Boltzmann equation in r2SCAN, with In's mass set to 45 run on InScS3 (I41/amd), temperature: 300, grain: 50, mass of: In, mass: 45.0 finished: mean LTC at 300 K and 50 nm grain size from BTE calculations with the r2SCAN meta-GGA after changing one element's atomic mass = 1.87 W/mK
Boltzmann equation in r2SCAN, with Ge's mass set to 118.7 run on Sc2GeTe4 (C2/m), temperature: 300, grain: 50, mass of: Ge, mass: 118.7 finished: mean LTC at 300 K and 50 nm grain size from BTE calculations with the r2SCAN meta-GGA after changing one element's atomic mass = 0.64 W/mK
Boltzmann equation in r2SCAN, with Si's mass set to 72.6 run on B20 ruthenium monosilicide, temperature: 300, grain: 50, mass of: Si, mass: 72.6 finished: mean LTC at 300 K and 50 nm grain size from BTE calculations with the r2SCAN meta-GGA after changing one element's atomic mass = 6.19 W/mK